According to PBEsol, interstitial Hf diffusion in θ-Al2O3 (space group C2/m) (path: the lowest for long-range travel along one line, charge +2) (remark: depends on the cell's size; a rival form or path lies close; not checked against measurements) has a ΔP_min, lowest principal value of the transition-state elastic dipole tensor less the orientational average of the ground-state one (P > 0 for expansion) of -21.7 eV, a second-largest eigenvalue of the migration dipole tensor P_sad − ⟨P_gs⟩, ground state averaged over its orientations, positive sign for dilation of -13.0 eV and a maximum eigenvalue of the elastic dipole difference P_saddle − ⟨P_gs⟩, with ⟨ ⟩ the average over orientations (positive = expansive) of 7.4 eV. At the PBEsol level, interstitial Li diffusion in bromellite (BeO) (path: the lowest for long-range travel within one plane, charge +1) (remark: not checked against measurements) shows a ΔP_min, lowest principal value of the transition-state elastic dipole tensor less the orientational average of the ground-state one (P > 0 for expansion) of 0.4 eV, a second-largest eigenvalue of the migration dipole tensor P_sad − ⟨P_gs⟩, ground state averaged over its orientations, positive sign for dilation of 0.4 eV and a maximum eigenvalue of the elastic dipole difference P_saddle − ⟨P_gs⟩, with ⟨ ⟩ the average over orientations (positive = expansive) of 14.6 eV.